formula  symmetry  method  result  experiment
Nb2 Ni1 O6 (110)  P4₂/mnm  r²SCAN+U  specific surface energy 1.04 J/m^2  -
pretulite (ScPO₄)  -  r²SCAN+rVV10  theoretical density 3.72 g/cm^3; signed distance to the hull of all other phases (positive above) -175 meV atom⁻¹; cohesive energy (E_coh) 6.42 eV per atom  density 3.71 g/cm³ (pretulite, calculated from X-ray cell)